Computed values

Within revPBE, hexagonal close-packed rhodium metal(0001) surface (11.0 Å film) is found to have a density of states within about 0.2 eV of the Fermi level of 1.887 states/eV per atom.
The (11-20) surface of ZnSnTe3 in R3m (6.3 Å film) was studied in PBEsol (remark: doubtful: the gap is so narrow that the bands may be crossed or inverted), where its calculated smallest direct gap equals 0.160 eV.
A sheet of InSbTe3 in R3m (1 layer) was studied in r2SCAN+rVV10 (remark: doubtful), where its electron affinity equals 4.5 eV.
InGaAlAs3 in Imm2 was studied in PBE+rVV10L, where its calculated smallest direct gap equals 0.482 eV.
Within r2SCAN, KAgSb2S4 in C2 is found to have a volume of 28 Å³ per atom.
Neutral Al_i in ScAlPAs in Pmn2_1 (32-atom cell) was studied in PBEsol, where its largest shift of a host atom equals 0.473 Å.
Within LAK, TaAl in R-3m is found to have a density of states within about 0.4 eV of the Fermi level of 0.598 states/eV per atom.
Within PBEsol, ordered Mg0.2Cd0.8Se0.4Te0.6 in I-4m2 is found to have a calculated smallest direct gap of 0.685 eV.
Within r2SCAN, Pb3Se2Te(010) surface in C2/c (19.8 Å film) is found to have an ionization potential of 4.8 eV.
Within HSE06@PBE, K3Mo2O7I in P6_3/mmc is found to have a calculated widest gap near the Fermi level of 4.136 eV and a calculated gap between filled and empty levels of 4.136 eV.
Within PBE, neutral Hf_i in HfZrCN in R3m (28-atom cell, from the pure elements) is found to have a defect formation energy of 11.0 eV.
The (100) surface of SrHfO3 in Pnma (11.5 Å film) was studied in PBEsol, where its surface energy equals 1.4 J/m².
A sheet of PbZnTe2 in P6_3mc (2 layers) was studied in HSE06 (remark: doubtful), where its ionization potential equals 5.3 eV.
Fe substituting for Ti in Sr2TiMoO6 in I4/m (1 in 4) was studied in HSE06 (remark: doubtful), where its net spin moment of the cell equals 1.978 μB.
CaCd2Sb2(10-11) surface in P-3m1 (14.2 Å film) was studied in PBE+D3(BJ), where its electron affinity equals 3.9 eV.
A sheet of indium monotelluride in P-6m2 (2 layers) was studied in PBE+D3(BJ), where its cleavage energy equals 0.3 J/m².
CoAgAs4 in P2_1/c was studied in PET-OMat-S (machine-learned potential) (remark: without LO-TO splitting), where its top optical phonon equals 270 cm⁻¹.
B_C in CsCNS in Pnma (25% B) was studied in PBEsol, where its lattice constant a equals 7.963 Å, its lattice constant b equals 6.213 Å, its lattice constant c equals 8.267 Å, its mean distance from the doped site to its nearest neighbour equals 1.316 Å and its change in volume per atom equals -0.243 %.
Within PBE, Cs4HFI2 in Cmmm is found to have an energy of formation of -1.5 eV per atom.
Within HSE06@PBE, a sheet of ordered AlTe0.5Se0.5 in R3m (3 layers) is found to have a calculated band gap of 1.7 eV.
Within r2SCAN+D3(BJ), rock-salt magnesium sulfide(110) surface in Fm-3m (7.3 Å film) is found to have an ionization potential of 5.4 eV.
A sheet of ordered W0.5Mo0.5SeTe in Pm (1 layer) was studied in optB88-vdW, where its electron affinity equals 3.8 eV.
Within revPBE, Ga_Si in trichromium silicide in Pm-3n (25% Ga) is found to have a density of states within about 0.4 eV of the Fermi level of 0.724 states/eV per atom.
Within PBE, the (110) surface of CoNiSi2 in Pmm2 (8.7 Å film) is found to have a density of states within about 0.2 eV of the Fermi level of 0.584 states/eV per atom and a largest spin moment on one atom of 0.000 μB.